Calculated properties

[HSE06 hybrid DFT] monoclinic gallium sesquioxide, Hf-vacancy pair (Hf_Ga–V_Ga), on the Ga site with 4 O neighbours at a mean 1.84 Å and the Ga site with 4 O neighbours at a mean 1.84 Å, net spin 2 μB at charge +2 and 1 μB at charge +1 (remark: one charge is never the lowest (negative U); the pair isn't bound at some charges; the host also self-traps holes; such energies were too low in their lab check): vertical photoionization energy (hole release from charge +2) = 3.79 eV
[HSE06 hybrid DFT] cubic yttrium sesquioxide (Ia-3), Ge-for-Y substitution (Ge_Y), on the Y site with 6 O neighbours at a mean 2.28 Å, net spin 1 μB at charge -2 and 0 μB at charge -3 (remark: such energies were too low in their lab check): vertical photoionization energy (electron release from charge -3) = 1.30 eV
[DD-r²SCAN] beta-trisilicon tetranitride (P6_3/m), Tc-for-Si substitution (Tc_Si), net spin 0 μB at charge -3 and 1 μB at charge -4, in a metastable form at charge -4 (remark: one charge is never the lowest (negative U); an unsure charge correction; such values missed their lab check): vertical photoionization energy (electron release from charge -4) = 1.95 eV, vertical emission energy if radiative (hole capture at charge -4) = 5.00 eV
[HISS] elemental silicon, N-S pair (N_Si–S_Si), net spin 0 μB at charge +1 and 1 μB at charge 0 (remark: depends on the cell's size; such values missed their lab check): vertical photoionization energy (electron release from charge 0) = 0.08 eV, vertical emission energy if radiative (hole capture at charge 0) = 1.34 eV, vertical photoionization energy (hole release from charge +1) = 1.38 eV
[r2SCAN meta-GGA] rutile GeO2 (P42/mnm), Os on Ge's site, net spin 2 μB at charge 0 and 1 μB at charge -1 (remark: one charge would lose its carrier to a band; such energies were too low in their lab check): vertical photoionization energy (electron release from charge -1) = 0.23 eV, vertical emission energy if radiative (hole capture at charge -1) = 2.28 eV
[HSE06 hybrid DFT] monoclinic HfO2 (P21/c), Ta on Hf's site next to interstitial H, net spin 1 μB at charge +1 and 0 μB at charge 0, in a metastable form at charge +1 (remark: one charge is never the lowest (negative U); a lower electronic state was found; such energies were too low in their lab check): vertical photoionization energy (electron release from charge 0) = 4.97 eV
[r2SCAN meta-GGA] rutile tin(IV) oxide, Pd-for-Sn substitution (Pd_Sn), net spin 0 μB at charge 0 and 1 μB at charge -1 (remark: one charge would lose its carrier to a band; such energies were too low in their lab check): vertical photoionization energy (electron release from charge -1) = 0.56 eV, vertical emission energy if radiative (hole capture at charge -1) = 1.22 eV
[r2SCAN meta-GGA] 4H-carborundum, As-P pair (As_Si–P_C), on the hexagonal site of C and the quasi-cubic site of Si, net spin 0 μB at charge +2 and 1 μB at charge +1, in a metastable form at charge +2 (remark: the same atoms are lower as another defect; one charge is never the lowest (negative U); the pair isn't bound at some charges; such energies were too low in their lab check): vertical photoionization energy (electron release from charge +1) = 1.26 eV, vertical emission energy if radiative (hole capture at charge +1) = 1.35 eV